Computed values

We ran optB88-vdW on HfNb2MoN4 (space group P2/m) (+2% biaxial strain in the (001) plane) and found that its computed bandgap is 0.0 eV.
When WSTe (space group R3m) (pressure: 2 GPa) is calculated with rev-vdW-DF2, the computed bandgap is 0.6 eV.
Experimentally, unstrained SnS (Pnma) has a band gap of 1.06 eV (single crystal, 300 K, indirect, XPS and IPES). We ran GW (G0W0 from PBE) on β-SnS (space group Cmcm) (+2.4% uniaxial strain along [001]) and found that its computed bandgap is 0.7 eV.
When PbCuH₄ (lead copper hydride) (space group P4/mmm) (cell parameters taken from PbCdH₄) is calculated with PBEsol, the computed bandgap is 0.0 eV.
As measured, AlF3 (R-3c) at ambient pressure has a band gap of 11.0 eV (approximate value). We ran PBE0@PBE on rhombohedral aluminium trifluoride (pressure: 8 GPa) and found that its computed bandgap is 11.6 eV.
Experimentally, HfSiO4 (amorphous) has a band gap of 6.0 eV. We ran HSE06@PBE on HfSiO4 (space group P2) and found that its computed bandgap is 6.4 eV.
We ran HSE06 on LiLaTi₂O₆ (lithium lanthanum titanium oxide) (space group I4̄2m) (pressure: 4.5 GPa) and found that its computed bandgap is 3.6 eV.
When Sr₃Hf₂ZrO₉ (strontium hafnium zirconium oxide) (space group P4/mmm) (-1.5% isotropic strain within the (001) plane) is calculated with r2SCAN, the computed bandgap is 4.1 eV.
As measured, unstrained Ag3Sn (Pmmn) has a band gap of 0 eV (a metal, no gap). When orthorhombic Ag₃Sn ([001] axis strained by +1.6%, remaining dimensions unchanged) is calculated with PBE, the computed bandgap is 0.0 eV.
We ran PBE+D3(BJ) on CuSbF₂Br₂ (space group Pmn2₁) and found that its computed bandgap is 0.9 eV.
When Sr2HfNbO6 (space group P4/mmm) (at 6 GPa) is calculated with WC, the computed bandgap is 0.0 eV.
We ran GW (G0W0 from PBE) on YInN₂ (yttrium indium nitride) (space group R3̄m) and found that its computed bandgap is 2.3 eV.
We ran HSE06 on TiSbI (space group P3m1) (pressure: 1 GPa) and found that its computed bandgap is 0.6 eV.
When KLaTi₂O₆ (potassium lanthanum titanium oxide) (space group P4/mmm) is calculated with PBE0, the computed bandgap is 4.0 eV.
When ScLuO₃ (scandium lutetium oxide) (space group R3̄c) is calculated with HSE06+D3(BJ), the computed bandgap is 4.8 eV.
In the lab, unstrained H2O (ice, P63/mmc) shows an optical gap of 7.4 eV (ultraviolet absorption edge). When ice VIII (dihydrogen monoxide) (+1% biaxial strain in (001), no Poisson relaxation) is calculated with GW (G0W0 from PBE), the computed bandgap is 8.6 eV.